Task: estimate the r²SCAN result for Ni5Cu2Sn (I4/mmm, No. 139).
Answer: magnetization 0.068 T and electron spin polarisation at ε_F -52 %

Task: estimate the HSE result for dibismuth trisulfate (R-3, No. 148).
Answer: theoretical minimum direct energy gap 5.98 eV, theoretical band-gap energy (incl. SOC) 4.66 eV and theoretical minimum direct band gap with spin-orbit coupling 4.66 eV